Simulation summary

We ran r2SCAN on r2SCAN+rVV10 geometries on a surface Cu atom (bonded to 2 O, and to Cl of the adsorbate; level with the adsorbate-free surface's top heavy atom) beside reacted Si2Cl6 (split into Cl4Si2 (on Cu and O) and 2 × Cl (on Cu)) on pristine Cu₂O(111) (adsorbed at an areal density of 0.81/nm²) (remark: another termination may be more stable; the surface is metastable, as it has a lower form; other products may be lower) and found that its ground-state QTAIM charge of Cu is 0.65 e.